Calculated properties

DFT-r2SCAN gives triclinic CsNb3S6 (P1, #1) a largest site-resolved magnetic moment of 0.20 μB, a net magnetization of 0.00 T and a magnitude of the spin polarisation P at the Fermi energy of 5 %.

DFT-r2SCAN gives cubic RbKSiF6 (F-43m, #216) an atomic volume of 15.6 A^3/atom.

DFT-r2SCAN predicts that K2InAlF8 (P1) has a formation energy of -3.28 eV per atom.

r2SCAN+rVV10 predicts that SbOF (P212121) has a net magnetization of 0.00 μB/atom.

DFT-HSE06 predicts that trigonal Mg2GePCl5 (P3m1, #156) has a computed electronic band gap of 2.83 eV.

r2SCAN+rVV10 gives orthorhombic RbLi2Br3 (Immm, #71) a net magnetization of 0.00 μB/atom.

DFT-HSE06 predicts that monoclinic ScC2O3 (C2/m, #12) has a computed electronic band gap of 3.14 eV.

r2SCAN+rVV10 gives trigonal Lu2PI2 (P-3m1, #164) a computed electronic band gap of 0.00 eV.